Formula & Space group & System & Method & Remark & Result \\
\hline
Cu2MgTiS4 & I-42m & Cu vacancy & r2SCAN with HSE06 band edges & - & ε(0/-1) − E_v 0.16 eV; E_c − ε(0/-1) 1.79 eV \\
β-SiB3 & - & small electron polaron & r²SCAN & no self-trapped carrier was found & trapping energy 0.00 eV \\
GaN & - & complex formed by a lithium substitutional on gallium and interstitial fluorine & HSE06 & Li_Ga–F_i can rearrange into a lower defect; F_i can rearrange into a lower defect & binding energy E_b (energy released on pairing) for (Li_Ga-F_i)^-1 formed from Li_Ga^-1 + F_i^0 2.14 eV; binding energy E_b (energy released on pairing) for (Li_Ga-F_i)^-2 formed from Li_Ga^-1 + F_i^-1 0.65 eV; binding energy E_b (energy released on pairing) for (Li_Ga-F_i)^-3 formed from Li_Ga^-2 + F_i^-1 -0.55 eV \\
YRh3C(110) slab & Pm-3m, no. 221 & terminated by YRhC over 2 Rh & r²SCAN & - & WF 3.42 eV \\
AlN & P42/mnm & N on Al's site, in the growth that favours it most & r2SCAN with HSE06 band edges & - & energy of defect formation with the Fermi level at the gap centre 9.16 eV \\
MgCr2O4 & Fd-3m & (100) surface, ending in half a plane of Cr over 2 O & r2SCAN+U & - & vertical relaxation of surface chromium (negative towards the centre of the slab) -0.41 Å \\
chalcopyrite AgAlSe2 & - & aluminum on the selenium site, in the growth that favours it most & r2SCAN with HSE06 band edges & - & energy of defect formation with the Fermi level at the gap centre 4.30 eV \\
t-Se & - & substitutional fluorine dopant & r2SCAN+rVV10 with HSE06 band edges & - & zero-phonon energy for hole capture at a centre of charge -1 0.79 eV; Franck–Condon relaxation energy on hole trapping by the -1 charge state 0.22 eV; mean energy of the phonons coupled to hole capture by a centre of charge -1 15 meV; Huang–Rhys factor (lower bound) for hole capture in the -1 charge state 15.1; classical nonradiative hole-trapping barrier (defect charge -1 before capture) 0.36 eV; E_em (radiative h⁺ capture, initial charge -1) 0.56 eV \\
SrAgTeF & P4/nmm, no. 129 & - & r²SCAN & - & hull distance 0.0 meV atom⁻¹; cohesive energy (E_coh) 4.11 eV atom⁻¹; crystallographic density D_x 6.24 g/cm3; formation energy with SOC -2.151 eV atom⁻¹ \\
CoF2 & Fm-3m & (331) surface, ending in half a plane of F over half a plane of Co, half a plane of F and F, from the bulk band edges & HSE06 & - & E_vac − E_VBM 7.77 eV \\
cubic BAs & F-43m, no. 216 & complex formed by arsenic on the boron site and a carbon substitutional on arsenic & r²SCAN & As_B–C_As(+1) can rearrange into a lower defect; As_B–C_As(0) can rearrange into a lower defect; As_B–C_As can rearrange into a lower defect & ε(+1/0) − E_v 0.77 eV \\
Nb4CoSi & P4/mcc, no. 124 & neutral vacancy on the cobalt sublattice, Co-rich & r²SCAN & - & energy of formation with atoms fixed at their unrelaxed positions 2.65 eV; net magnetic moment change Δμ 0.0 Bohr magnetons \\
CaFe2O4(101) slab & Pnma, no. 62 & terminated by O (out of FeO) over O, Fe (out of FeO) and Ca & r2SCAN+U & - & magnetic moment within the atomic spheres of the uppermost Fe atoms 3.86 Bohr magnetons \\
MnSnF6(0001) slab & R-3, no. 148 & terminated by a half layer of Mn over 3 F & r2SCAN+U & - & theoretical surface gap 3.01 eV \\
Er2HfS5 & Pnma, no. 62 & niobium substitutional on hafnium & HSE06 & 4f levels left out & ε(+1/0) − E_v 1.14 eV; E_c − ε(+1/0) 0.93 eV; ε(0/-1) − E_v 1.72 eV; E_c − ε(0/-1) 0.35 eV \\
BiAsTe3(10-2) slab & P21/m, no. 11 & terminated by Te over BiTe, As and Te, from the bulk band edges & HSE06 & - & electron affinity (EA) 4.48 eV \\